transition-state theory on ωB97M-V//r2SCAN+rVV10 predicts that the reaction O-H* + Ru(EtCp)(NC4H4) → O-Ru(EtCp)* + pyrrole (Ru(EtCp)(NC4H4) = (ethylcyclopentadienyl)(pyrrolyl)ruthenium) at a full inhibitor layer of (dimethylamino)trimethylsilane (bound by SiMe3(NMe2) + H* → SiC3H9* + C2H7N; 2.8 per nm²), less one molecule per cell, on amorphous SiO₂ with 4.1 OH/nm² (at a gas pressure of 10 Pa, in a 1.45 nm² simulation cell) (remark: not checked against measurements; one patch of a glass that a learned potential made; the slab has a lower form; with estimated vibrations) has an Arrhenius desorption energy E_des of the gaseous product, T = 250 °C of 1.19 eV and a log10(k_des/s⁻¹) of the gaseous product at 250 °C of 6.3.
transition-state theory on r2SCAN+rVV10 predicts that bis(ethylcyclopentadienyl)ruthenium adsorbed on a full inhibitor layer of isopropanol (bound by iPrOH → C3H7O* + ½ H2; 3.4 per nm²), less one molecule per cell, on Cu(111) (clean surface) (A = 1.48 nm² per cell) (remark: not checked against measurements; with estimated vibrations) has an Arrhenius activation energy of molecular desorption at 250 °C of 0.92 eV, a log10 of the pre-exponential for desorption of the adsorbed molecule without reaction, in s⁻¹, at 250 °C of 18.2, a log10(k_des/s⁻¹) for molecular desorption at 150 °C of 7.2, a log10(k_des/s⁻¹) for molecular desorption at 250 °C of 9.4 and a log10(k_des/s⁻¹) for molecular desorption at 350 °C of 10.8.
HSE06-D3(BJ)//r2SCAN+rVV10 predicts that the reaction O-H* + HfCpCl3 → O-Hf(C5H5)Cl2* + HCl (HfCpCl3 = trichloro(cyclopentadienyl)hafnium) at a full inhibitor layer of acetylacetone (enol) (bound by Hacac + OH* → C5H7O2* + H2O; 3.3 per nm²), less one molecule per cell, on amorphous HfO₂ with 6.7 OH/nm² (A = 1.19 nm² per cell) (remark: not checked against measurements; one patch of a glass that a learned potential made; the inhibitors move aside, over an unknown barrier) has a ΔE_r for non-interacting reactants going to non-interacting products of 0.14 eV.
r2SCAN+rVV10 predicts that Mo(CO)6 adsorbed on a full inhibitor layer of 3-hexyne (bound by hexyne → C6H9* + ½ H2; 2.8 per nm²) on clean (100)-oriented TiN surface (A = 1.78 nm² per cell) (remark: its electronic state is in doubt) has a shortest O–Ti distance between the molecule and the surface (O in the molecule, Ti in the surface) of 2.62 angstrom, a Mo height of the precursor above the pristine layer's top heavy atom of 0.8 angstrom and a total Bader charge of the adsorbed molecule of -0.09 e.
transition-state theory on rev-vdW-DF2//r2SCAN+rVV10 predicts that tetrakis(dimethylamido)hafnium adsorbed on hexagonal La₂O₃(0001) surface with a hydroxyl density of 10.0 OH/nm² (A = 1.20 nm² per cell) (remark: not checked against measurements; includes a rearrangement of the surface; the slab has a lower form; the surface has many forms, and lower ones may exist) has an Arrhenius activation energy of molecular desorption at 250 °C of 1.35 eV, a log10(k_des/s⁻¹) for molecular desorption at 150 °C of 8.7 and a log10(k_des/s⁻¹) for molecular desorption at 250 °C of 11.8.
transition-state theory on optB88-vdW//r2SCAN+rVV10 gives the reaction Hf(NMe2)4 → Hf(NMe2)3* + NMe2* (Hf(NMe2)4 = tetrakis(dimethylamido)hafnium) at a full inhibitor layer of (dimethylamino)trimethylsilane (bound by SiMe3(NMe2) → SiC5H14N* + ½ H2; 2.2 per nm²) on Ru(10-10) (clean surface) (at a gas pressure of 10 Pa, in a 0.92 nm² simulation cell) (remark: not checked against measurements; an unconfirmed saddle; crowded by its periodic images; its electronic state is in doubt; r2SCAN+rVV10's magnetism here may be an artefact; the inhibitors move aside, over an unknown barrier; with estimated vibrations) a log k (base 10, k in s⁻¹) for the surface reaction from the adsorbed state at 250 °C of -14.1.
rev-vdW-DF2//r2SCAN+rVV10 gives tricarbonyl(2,3-dimethylbutadiene)ruthenium adsorbed on β-Si3N4(0001) with 6.0 Cl and 6.0 NH per nm² (1.50 nm² cell) (remark: not checked against measurements) an adsorption energy of the intact molecule, negative when bound of -0.41 eV.
transition-state theory on rev-vdW-DF2//r2SCAN+rVV10 predicts that the reaction MoCl5 → MoCl4* + Cl* at a full inhibitor layer of ethanol (bound by EtOH → C2H5O* + ½ H2; 5.4 per nm²) on Co(0001) (clean surface) (at a gas pressure of 10 Pa, in a 1.47 nm² simulation cell) (remark: not checked against measurements; a product has no bond to the surface, and might desorb; from a constrained structure, not a true saddle; the adsorbed precursor is ionized, so this holds only at about one per cell; the product can fall back, so it assumes a further step that takes 1 s; the top may be a constrained point on the way into the layer; with estimated vibrations) has a log10 of the site-normalized net reaction rate in s⁻¹ at 250 °C, with competing channels neglected of -2.4, a log10 of the site-normalized net reaction rate in s⁻¹ at 400 °C, with competing channels neglected of -4.7 and a log10 of the site-normalized net reaction rate in s⁻¹ at 550 °C, with competing channels neglected of -6.4.
r2SCAN+rVV10 gives MoO2Cl2 adsorbed on a full inhibitor layer of (dimethylamino)trimethylsilane (bound by SiMe3(NMe2) + H* → SiC3H9* + C2H7N; 2.8 per nm²) on hydroxylated wurtzite ZnO(0001), with 5.6 bridging OH per nm² (1.44 nm² cell) (remark: not checked against measurements; the polar slab has an unscreened field) an adsorption energy of the intact molecule, negative when bound of -0.28 eV.
transition-state theory on optB88-vdW//r2SCAN+rVV10 gives MoF6 adsorbed on a full inhibitor layer of butylphosphonic acid (bound by BuPO3H2 → PC4H10O3* + ½ H2; 5.9 per nm²), less one molecule per cell, on Mo(110) (clean surface) (A = 1.54 nm² per cell) (remark: not checked against measurements; each molecule is taken to wait as the bound ion; the adsorbed precursor is ionized, so this holds only at about one per cell; the reference layer relaxed to a lower form; with estimated vibrations) an Arrhenius activation energy of molecular desorption at 400 °C of 1.85 eV, a log10(k_des/s⁻¹) for molecular desorption at 250 °C of -2.5, a log10(k_des/s⁻¹) for molecular desorption at 400 °C of 1.5 and a log10(k_des/s⁻¹) for molecular desorption at 550 °C of 4.0.
transition-state theory on HSE06-D3(BJ)//r2SCAN+rVV10 predicts that the reaction Ru(EtCp)* + H2 → RuH(EtCp)* + H* (with that H on an atom that held the fragment) on amorphous WO3 with 4.1 OH per nm² (a model of tungsten's native oxide), carrying the product of O-H* + Ru(EtCp)(dmpd) → O-Ru(EtCp)* + Hdmpd (at a gas pressure of 10 Pa, in a 1.46 nm² simulation cell) (remark: not checked against measurements; its electronic state is in doubt; one patch of a glass that a learned potential made; the adsorbed and transition states count from slightly different forms of the surface; the precursor's own reaction is doubtful; the reference surface relaxed to a lower form) has a log k (base 10, k in s⁻¹) for the surface reaction from the adsorbed state at 250 °C of -0.5.
optB88-vdW//r2SCAN+rVV10 gives MoCl5 adsorbed on a full inhibitor layer of butanethiol (bound by BuSH → C4H9S* + H*; 3.6 per nm²) on CoSi₂(111) terminating in a Si-Co-Si sandwich layer, without adsorbates (A = 1.10 nm² per cell) (remark: not checked against measurements; the adsorbed precursor is ionized, so this holds only at about one per cell) an adsorption energy of the intact molecule, negative when bound of -1.83 eV.